Simulation summary

formula & system & method & remark & log10 of the rate constant from the adsorbed state in s⁻¹ at 250 °C \\
\hline
SiOCH model surface of methylated a-SiO₂ (2.8 Si-CH₃/nm², 1.4 OH/nm²) & reaction Mo(MeCp)(CO)2(NO) → Mo(MeCp)(CO)(NO)* + CO (Mo(MeCp)(CO)2(NO) = dicarbonyl(methylcyclopentadienyl)(nitrosyl)molybdenum), 1.45 nm² surface unit cell, gas-phase pressure of 10 Pa & transition-state theory on optB88-vdW//r²SCAN+rVV10 & r2SCAN+rVV10 missed its lab check on sticking probabilities; from a constrained structure, not a true saddle; one patch of a glass that a learned potential made; the slab may have a lower form; with estimated vibrations & -4.0 \\
amorphous Si₃N₄ surface with 4.3 NH₂ nm⁻² and 4.3 NH nm⁻² & reaction N-[C4H8O]* + Hf(MeCp)2Me(OMe) → N-Hf(MeCp)2(OMe)* + [C4H8O]Me* (Hf(MeCp)2Me(OMe) = methoxo(methyl)bis(methylcyclopentadienyl)hafnium) at a full inhibitor layer of butanal (bound by butanal → C4H8O*; 0.9 per nm²), 1.16 nm² surface unit cell, gas-phase pressure of 10 Pa & transition-state theory on HSE06-D3(BJ)//r²SCAN+rVV10 & not checked against measurements; a structure isn't fully relaxed; from a constrained structure, not a true saddle; its edge-sharing tetrahedra may be unusually reactive; one patch of a glass that a learned potential made; the slab has a lower form; with estimated vibrations & -33.9 \\